compound	space group	functional	remark	magnetization M [μB/atom]
orthorhombic Y<sub>4</sub>Mg<sub>3</sub>Ag<sub>10</sub>	Cmce	r²SCAN	-	0.0
NaSrCaGeN3	C2/m	r²SCAN	-	0.0
orthorhombic La<sub>2</sub>AcTaNb<sub>2</sub>O<sub>12</sub>	Cmc2<sub>1</sub>	r²SCAN	-	0.0
CsDy3Se5	Pnma	r2SCAN+rVV10	4f moments left out	0.0
tetragonal Zr<sub>2</sub>Nb<sub>5</sub>Pb	P4/mmm	r²SCAN	-	0.0
trigonal PtAl<sub>3</sub>O<sub>6</sub>H<sub>2</sub>	P-3m1	r²SCAN	-	0.0
rhombohedral TaAlC<sub>2</sub>	R-3m	PBEsol	-	0.0
InAl3P4	Pmn21	HSE06	-	0.0